Calculated properties

Bi1 Sc4 Se3 (Pmmm); vdW-DF3-opt1; density of states within about 0.2 eV of the Fermi level 0.597 states/eV per atom
Ni5 Sc4 Zr1 (P4/mmm); HSE06 (remark: doubtful: it includes the strain energy of another functional's geometry); formation energy -0.48 eV per atom
WMo2Se4Te2 (P3m1); rev-vdW-DF2; volume 22.7 Å³ per atom
luzonite Cu3AsS4, at a pressure of 4.5 GPa; r²SCAN; change in volume -4.745 %
SrRuFeO6 (P-31m); HSE06 (remark: not the ground state); density of states within about 0.4 eV of the Fermi level 0.317 states/eV per atom; spin polarisation near the Fermi level 32.96 %; largest spin moment on one atom 2.924 μB
Cr1 I6 Mn2 (C2/m), +1% biaxial strain in (001), no Poisson relaxation; HSE06; calculated band gap 2.00 eV
Ca1 Cu4 In2 Sn1 (R-3m); PBEsol; density 7.053 g/cm³; mean distance to the nearest neighbour 2.646 Å; lattice constant a 4.386 Å; lattice constant c 27.25 Å; mean distance from the Cu site to its first shell of neighbours 3.040 Å
Al4 Si1 Sn1 Te2 (I-4), +2% biaxial strain in (001), no Poisson relaxation; PET-OMAD-S+D3(BJ) (machine-learned potential); energy relative to the unstrained cell 7.507 meV/atom; mean in-plane stress, positive in tension 2.128 GPa